Simulation summary

LDA (VWN) predicts that C15 ZrMo2 [Fd-3m] has a calculated band-gap energy of 0.00 eV. As measured, it has a band gap of 0 eV (Laves, a metal, no gap).